Simulation summary

RbK₂VO₄ in #121
functional: DFT (r2SCAN)
electric field gradient Vzz at O: -1.64 ×10²¹ V/m²
asymmetry parameter of the electric field gradient at O: 0.69
O quadrupolar coupling magnitude: 1.01 MHz
highest-frequency O NQR line: 0.282 MHz